First-principles data

* the reaction AlF* → Al* + F* on Al/Ir-terminated IrAl(110): r²SCAN+rVV10//rev-vdW-DF2 (remark: this method puts whole depositions too far uphill) reaction energy (each species adsorbed separately) 1.82 eV
* the reaction HCOOH* → CHOH* + O* on W(110): optB88-vdW//rev-vdW-DF2 (remark: not checked against measurements) reaction energy (each species adsorbed separately) -1.18 eV
* the reaction Ru(PhEt)(chd)* + O* → Ru(chd)* + cyclo[C(CH2CH3)(O)CHCHCHCHCH]* on Ru(0001), PhEt: ethylbenzene, chd: 1,3-cyclohexadiene: rev-vdW-DF2 (remark: this method puts whole depositions too far uphill) reaction energy (each species adsorbed separately) -1.08 eV
* elementary step *AlCl → *Al + *Cl on Rh(211): rev-vdW-DF2 (remark: this method puts whole depositions too far uphill) reaction energy (each species adsorbed separately) -0.08 eV
* loss of one H atom from adsorbed CH3CH2CH to the Ir(111) surface, leaving CH3CH2C* and H*: optB88-vdW//rev-vdW-DF2 (remark: not checked against measurements) reaction energy (each species adsorbed separately) -0.89 eV
* reaction NH3* + I* → NH2* + HI* on Si-terminated ZrSi2(021) (axes c < a < b): rev-vdW-DF2 (remark: not checked against measurements) reaction energy (each species adsorbed separately) 0.88 eV
* reaction Co(cyclo[C(CHCH3)CHCHCHCH])(EtCp)* → Co(EtCp)* + cyclo[C(CHCH3)CHCHCHCH]* on Al/Co-terminated CoAl(110): rev-vdW-DF2 (remark: this method puts whole depositions too far uphill) reaction energy (each species adsorbed separately) -1.03 eV
* loss of one H atom from adsorbed CH3NH2 to the Mo(111) surface, leaving CH3NH* and H*: r²SCAN+rVV10//rev-vdW-DF2 (remark: not checked against measurements) reaction energy (each species adsorbed separately) -0.80 eV
* cyclo[C(CH2)CHCHCHCH]* → cyclo[C(CH)CHCHCHCH]* + H* on Ni-terminated δ-Ni2Si(100) (axes b < a < c): r²SCAN+rVV10//rev-vdW-DF2 (remark: not checked against measurements) reaction energy (each species adsorbed separately) 0.58 eV
* loss of one H atom from adsorbed CHCO to the Cu(111) surface, leaving CCO* and H*: optB88-vdW//rev-vdW-DF2 (remark: not checked against measurements) reaction energy (each species adsorbed separately) 0.03 eV
* mono-Cl-terminated Si(100)-(2×1) (one Cl bonded to each dimer atom), etch step (*Si)SiCl3 + *Si-Cl → *Si-*Si + SiCl4(g), where the two that stay were already bonded before the step (SiCl4 leaving, with a neighbour's Cl; once the site has reacted with 2 HCl), A = 1.18 nm² per surface cell: HSE06-D3(BJ)//r²SCAN+rVV10 (remark: r2SCAN+rVV10 missed its lab check on desorption; includes the strain of a crowded layer) reaction energy (to the separated products) 1.35 eV, desorption energy of the gaseous product 0.53 eV
* hydroxylated ZrO2(-111) in the monoclinic phase, with 4.5 bridging OH/nm², reaction O-H* + Si(nPr)(OMe)3 → O-Si(nPr)(OMe)2* + MeOH (Si(nPr)(OMe)3 = trimethoxy(propyl)silane), slab cell with a surface area of 1.33 nm²: HSE06-D3(BJ)//r²SCAN+rVV10 (remark: not checked against measurements) reaction energy (from the separated reactants to the adsorbed products) -2.29 eV, reaction energy (from the separated reactants to the separated products) -1.39 eV, desorption energy of the gaseous product 0.89 eV
* CH2CNH* → CH2CN* + H* on the Si-terminated CoSi2(111) surface: rev-vdW-DF2 (remark: not checked against measurements) reaction energy (each species adsorbed separately) 0.60 eV
* the reaction SiBr3I* → SiBr2I* + Br* on Si-terminated tetragonal MoSi2(112): RPBE//rev-vdW-DF2 (remark: not checked against measurements; an adsorbate has partly split) reaction energy (each species adsorbed separately) -1.47 eV
* otherwise bare GaN(10-10), reaction H* + H* → H2(g) (recombinative desorption) at two bonded surface atoms (Ga-H and N-H), lateral cell area of 1.32 nm²: HSE06-D3(BJ)//r²SCAN+rVV10 (remark: not checked against measurements) reaction energy (to the separated products) 2.02 eV, reaction energy (to the adsorbed products, before desorption) 1.84 eV, desorption energy of the gaseous product 0.19 eV
* loss of one H atom from adsorbed AlHCl to the Ni(111) surface, leaving AlCl* and H*: RPBE//rev-vdW-DF2 (remark: this method puts whole depositions too far uphill) reaction energy (each species adsorbed separately) -1.00 eV
* a-Ta2O5 (4.7 OH/nm²), reaction [C2H5O]* + Hf(NMe2)4 → NMe2* + [C2H5O]Hf(NMe2)3 (Hf(NMe2)4 = tetrakis(dimethylamido)hafnium) at a full inhibitor layer of ethanol (bound by EtOH + OH* → C2H5O* + H2O; 4.7 per nm²), less one molecule per cell,, slab cell with a surface area of 1.27 nm²: ωB97M-V//r²SCAN+rVV10 (remark: not checked against measurements; one patch of a glass that a learned potential made; the slab has a lower form) reaction energy (from the separated reactants to the separated products) -0.19 eV
* glassy AlN, reaction Al-N + HCl → Al-Cl + H-N of one molecule with one Al-N bond, at one 1.86 Å bond picked for a low transition state and for a low product, with the attacked Al bonded to 4 N, and the leaving N to 4 Al at angles of 86°, 107° and 162° to the bond: PBE0-D3(BJ) on r²SCAN+rVV10 geometries (remark: the same calculation in r2SCAN+rVV10 missed its lab check on reaction energies; a learned potential made the glass; other bonds change too; the search is unsure in glasses with a metal; the molecule falls apart with no barrier; the attacked bond doesn't fully break) reaction energy (from the free gas and the empty glass, negative if favourable) -1.08 eV
* (0001) surface of β-Si3N4 covered by 6.0 NH2 and 6.0 NH per nm², reaction N-TaCl4* + NH3 → N-TaCl3(NH2)* + HCl (co-reactant's ligand exchange; following N-H* + TaCl5 → N-TaCl4* + HCl; the grafted Ta is bonded to one N of the surface; one surface proton has also moved), lateral cell area of 1.50 nm²: HSE06-D3(BJ)//r²SCAN+rVV10 (remark: not checked against measurements; other bonds change too) reaction energy (from the separated reactants to the separated products) 0.96 eV, reaction energy (from the separated reactants to the adsorbed products, before desorption) 0.03 eV, desorption energy of the gaseous product 0.93 eV
* a-HfO2 (6.7 OH/nm²), reaction C4H12NSi* + H2 → C4H13NSi + H* at a full inhibitor layer of bis(dimethylamino)dimethylsilane (bound by SiMe2(NMe2)2 + H* → SiC4H12N* + C2H7N; 1.7 per nm²), slab cell with a surface area of 1.19 nm²: rev-vdW-DF2//r²SCAN+rVV10 (remark: r2SCAN+rVV10 missed its lab check on layers' densities and losses; one patch of a glass that a learned potential made) reaction energy (from the separated reactants to the separated products) 1.90 eV
* cyclo[C(CH)CCHCHCH]* isomerization to CHCCHCHCHC* over Si-terminated IrSi(011) (indexed with b < a < c): optB88-vdW//rev-vdW-DF2 (remark: not checked against measurements) reaction energy (each species adsorbed separately) 0.89 eV
* amorphous Al2O3, reaction Al-O + HBr → Al-Br + H-O of one molecule with one Al-O bond, at one 1.79 Å bond picked as typical, with the attacked Al bonded to 4 O, and the leaving O to 3 Al at angles of 125° and 134° to the bond: r²SCAN on r²SCAN+rVV10 geometries (remark: the same calculation in r2SCAN+rVV10 missed its lab check on reaction energies; a learned potential made the glass; other bonds change too; the search is unsure in glasses with a metal; the molecule falls apart with no barrier) reaction energy (from the free gas and the empty glass, negative if favourable) 3.60 eV
* a-SiO2 (4.1 OH/nm²), reaction O-H* + AlMe2(OiPr) → O-AlMe2* + iPrOH (AlMe2(OiPr) = isopropoxodimethylaluminium), slab cell with a surface area of 1.45 nm²: rev-vdW-DF2//r²SCAN+rVV10 (remark: not checked against measurements; one patch of a glass that a learned potential made; the slab has a lower form) reaction energy (from the separated reactants to the adsorbed products) -1.84 eV, reaction energy (from the separated reactants to the separated products) -0.99 eV, desorption energy of the gaseous product 0.85 eV
* reaction Al(CH3)2Cl* → Al(CH3)2* + Cl* on Al-terminated θ-CuAl2(001) precovered with 6.8 CH3 per nm², lateral cell area: 1.46 nm²: r²SCAN+rVV10//rev-vdW-DF2 (remark: this method puts whole depositions too far uphill; the surface itself rearranges; the layer rearranges into a higher form than its reference, and a lower one may exist) reaction energy (each species adsorbed separately) 0.32 eV